At the HSE06 hybrid DFT level, TaNbO4 (space group P21, #4) shows a calculated band gap of 1.17 eV.
According to evGW0, Ba2MgP2 (space group Cmc21, #36) has a calculated band gap of 1.88 eV.
According to r2SCAN+rVV10, SrPbO2 (space group P21/m, #11) has a formation energy of -2.13 eV per atom.
At the r2SCAN+rVV10 level, the (100) facet of Li2MgGeTe4 (space group I-4, #82) (against: CdTe) shows a semilocal ionisation energy of 5.48 eV and a semilocal electron affinity of 4.10 eV.
According to r2SCAN meta-GGA, the (20-1) surface of Sc5GeSe5 (space group C2/m) has a surface energy of 0.61 J/m².
At the HSE06+D3 level, LuW7S16 (space group R3m) (remark: the magnetic order is undecided) shows a largest atomic moment of 0.37 μB, a magnetisation of 0.00 T and a lead of parallel spins over the best other order of -10 meV per magnetic atom.
At the r2SCAN meta-GGA level, the (11-1) facet of BeSnAsP (space group Cc, #9) (remark: may be polar) shows a surface energy of 1.03 J/m².
According to r2SCANh, Ba8Zn7SnAs8F8 (space group I-4m2) has a density of 5.71 g/cm³ and an energy above competing phases of 49 meV/atom.